Formula; Symmetry; Theory; Result; measured
Mn4Al4Si3Ge; I4mm, tetragonal; DFT-r2SCAN; "ρ_calc 4.736 g/cm³; average nearest-neighbor distance 2.467 Å; a 5.373 Å; lattice parameter c 11.77 Å; mean separation ⟨d⟩ between germanium and its 9 closest neighbors 2.593 Å; mean separation ⟨d⟩ between silicon and its 9 closest neighbors 2.569 Å"; -
molybdenum tin platinum selenide MoSnPt2Se8; P2/m, monoclinic; r²SCAN+rVV10; "ρ_calc 7.574 g/cm³; average nearest-neighbor distance 2.538 Å; a 6.495 Å; unit-cell parameter b 3.676 Å; lattice parameter c 11.36 Å; ∠(a, c) of the conventional cell 91.12 °"; -
intermetallic ZrVMo; P3m1, trigonal; DFT-r2SCAN; "ρ_calc 7.752 g/cm³; average nearest-neighbor distance 2.690 Å; a 4.403 Å; lattice parameter c 3.038 Å; ⟨d⟩ from the V site to its 14 NNs 3.007 Å"; -
intermetallic Sr4CdAg3In4; Pm, monoclinic; DFT-r2SCAN; "ρ_calc 6.153 g/cm³; average nearest-neighbor distance 3.050 Å; a 7.994 Å; unit-cell parameter b 4.975 Å; lattice parameter c 8.454 Å; ∠(a, c) of the conventional cell 90.70 °"; -
intermetallic Ca4AuCu; I422, tetragonal; DFT-r2SCAN; "ρ_calc 4.012 g/cm³; average nearest-neighbor distance 3.131 Å; a 7.237 Å; lattice parameter c 6.652 Å; ⟨d⟩ from the Ca site to its 15 NNs 3.695 Å"; -
Ba2PI; R-3m, rhombohedral; DFT-PBEsol; "ρ_calc 4.595 g/cm³; average nearest-neighbor distance 3.292 Å; a 4.688 Å; lattice parameter c 24.63 Å; ⟨d⟩ from the I site to its 6 NNs 3.651 Å"; density = 4.48 g/cm³ (anti-α-NaFeO2 type), a = 4.68, c = 24.69 Å (anti-α-NaFeO2 type)
HgCdSSe; Pmm2, orthorhombic; DFT-r2SCAN; "ρ_calc 6.400 g/cm³; average nearest-neighbor distance 2.588 Å; a 4.274 Å; unit-cell parameter b 4.277 Å; lattice parameter c 6.019 Å; ⟨d⟩ from the Hg site to its 4 NNs 2.626 Å"; -
Na2CdGeSe4; I-42m, tetragonal; DFT-r2SCAN; "ρ_calc 4.651 g/cm³; average nearest-neighbor distance 2.611 Å; a 7.603 Å; lattice parameter c 6.756 Å; ⟨d⟩ from the Na site to its 14 NNs 3.444 Å"; -
indium tin selenide In2SnSe4; C2/m, monoclinic; DFT-r2SCAN; "ρ_calc 5.729 g/cm³; average nearest-neighbor distance 2.751 Å; a 15.00 Å; unit-cell parameter b 4.087 Å; lattice parameter c 6.834 Å; ∠(a, c) of the conventional cell 113.2 °"; -
intermetallic NbTa2Mo; Fm-3m, cubic; DFT-r2SCAN; "ρ_calc 13.25 g/cm³; average nearest-neighbor distance 2.820 Å; a 6.512 Å; ⟨d⟩ from the Ta site to its 8 NNs 2.820 Å"; -
lanthanum gallium tin germanide La4Ga2Sn3Ge3; C2, monoclinic; DFT-r2SCAN; "ρ_calc 6.666 g/cm³; average nearest-neighbor distance 2.812 Å; a 6.207 Å; unit-cell parameter b 16.41 Å; lattice parameter c 6.206 Å; ∠(a, c) of the conventional cell 90.50 °"; -
Al2SSe2; Imm2, orthorhombic; DFT-r2SCAN; "ρ_calc 3.332 g/cm³; a 3.828 Å; lattice parameter c 5.570 Å; ⟨d⟩ from the Al site to its 4 NNs 2.367 Å"; -
barium calcium platinum oxide BaCaPt2O6; Amm2, orthorhombic; DFT-HSE06; "ρ_calc 8.833 g/cm³; average nearest-neighbor distance 2.109 Å; a 7.582 Å; unit-cell parameter b 3.185 Å; lattice parameter c 10.33 Å; mean separation ⟨d⟩ between calcium and its 8 closest neighbors 2.493 Å"; -
intermetallic MnAgGa; P6_3/mmc, hexagonal; DFT-PBEsol; "ρ_calc 8.546 g/cm³; average nearest-neighbor distance 2.593 Å; a 4.366 Å; lattice parameter c 5.473 Å; ⟨d⟩ from the Ag site to its 11 NNs 2.750 Å"; -
ZrW2N3; R32; DFT-r2SCAN; "ρ_calc 12.88 g/cm³; average nearest-neighbor distance 2.205 Å; a 5.092 Å; lattice parameter c 17.25 Å; ⟨d⟩ from the Zr site to its 6 NNs 2.260 Å"; -
strontium gallium telluride SrGa2Te4; I422, tetragonal; DFT-r2SCAN; "ρ_calc 5.219 g/cm³; average nearest-neighbor distance 2.767 Å; a 8.350 Å; lattice parameter c 6.731 Å; mean separation ⟨d⟩ between gallium and its 4 closest neighbors 2.642 Å"; -
Mg3HgO4; Imm2; DFT-PBEsol; "ρ_calc 5.566 g/cm³; average nearest-neighbor distance 2.045 Å; a 3.565 Å; unit-cell parameter b 8.947 Å; lattice parameter c 6.313 Å; ⟨d⟩ from the Hg site to its 5 NNs 2.280 Å"; -
gallium aluminum antimonide GaAl3Sb4; Amm2, orthorhombic; DFT-r2SCAN; "ρ_calc 4.514 g/cm³; average nearest-neighbor distance 2.667 Å; a 4.364 Å; unit-cell parameter b 8.723 Å; lattice parameter c 12.32 Å; ⟨d⟩ from the Sb site to its 4 NNs 2.670 Å"; -
yttrium chromium gallium carbide YCr2Ga2C; P4/mmm, tetragonal; DFT-r2SCAN; "ρ_calc 6.421 g/cm³; average nearest-neighbor distance 2.285 Å; a 3.992 Å; lattice parameter c 5.587 Å; ⟨d⟩ from the Cr site to its 2 NNs 1.996 Å"; -
barium bismuth telluride BaBi2Te4; R-3m, rhombohedral; r²SCAN+rVV10; "ρ_calc 6.808 g/cm³; average nearest-neighbor distance 3.195 Å; a 4.538 Å; lattice parameter c 43.72 Å; average distance from the Te site to the atoms in its nearest-neighbour shell 3.270 Å"; -
intermetallic Al2RuPd; Fm-3m, cubic; DFT-r2SCAN; "ρ_calc 8.022 g/cm³; average nearest-neighbor distance 2.600 Å; a 6.004 Å; ⟨d⟩ from the Al site to its 8 NNs 2.600 Å"; -
V3MoSe2Te6; P3m1; r²SCAN+rVV10; "ρ_calc 6.635 g/cm³; average nearest-neighbor distance 2.661 Å; a 3.535 Å; lattice parameter c 27.11 Å; ⟨d⟩ from the V site to its 6 NNs 2.642 Å"; -
Cs2SbOF5; I4mm, tetragonal; DFT-r2SCAN; ρ_calc 4.216 g/cm³; -
Li3H2F; Immm, orthorhombic; DFT-r2SCAN; "ρ_calc 1.436 g/cm³; average nearest-neighbor distance 1.998 Å; a 2.830 Å; unit-cell parameter b 4.012 Å; lattice parameter c 8.523 Å; ⟨d⟩ from the Li site to its 6 NNs 2.005 Å"; -